compound & symmetry & system & method & result \\
\hline
C54-Si$_2$Ti & - & (001)-plane biaxial strain: -2.4% & MACE-MPA-0 (machine-learned potential) & E$_{strained}$ − E$_{unstrained}$ 14.60 meV per atom; mean in-plane stress (negative in compression) -7.507 GPa \\
In5As2Sb3 & R3m & +1.5% biaxial strain in the (11-20) plane, other dimensions held & r2SCAN & E$_{strained}$ − E$_{unstrained}$ 4.938 meV per atom; mean in-plane stress (negative in compression) 1.589 GPa \\
wurtzite CdSe & - & (11-20)-plane biaxial strain: -0.8% & r2SCAN & E$_{strained}$ − E$_{unstrained}$ 0.924 meV per atom; mean in-plane stress (negative in compression) -0.530 GPa \\
Mg$_2$PbS$_2$Se$_2$Sn & Cm & -2% uniaxial strain parallel to [001] & PET-OMAD-S (machine-learned potential) & E$_{strained}$ − E$_{unstrained}$ 1.589 meV per atom; σ (uniaxial, tension positive) -1.060 GPa \\
Br$_2$HY & P6$_3$/mmc & (0001)-plane biaxial strain: -2.4% & PET-MAD-S 1.6+D3(BJ) (machine-learned potential) & E$_{strained}$ − E$_{unstrained}$ 10.82 meV per atom; mean in-plane stress (negative in compression) -3.393 GPa \\
Ca$_2$Cl$_5$Rb & Immm & [010]–[100] shear strain: +1.2% & r2SCAN & E$_{strained}$ − E$_{unstrained}$ 0.098 meV per atom; shear stress component 0.096 GPa \\
Ga2AlP3 & I-4m2 & +1.5% biaxial strain in the (001) plane, other dimensions held & PBEsol & E$_{strained}$ − E$_{unstrained}$ 5.071 meV per atom; mean in-plane stress (negative in compression) 2.739 GPa \\
Hf$_2$S & P6$_3$/mmc & (10-10)-plane biaxial strain: +2.4% & r2SCAN & E$_{strained}$ − E$_{unstrained}$ 17.91 meV per atom; mean in-plane stress (negative in compression) 5.861 GPa \\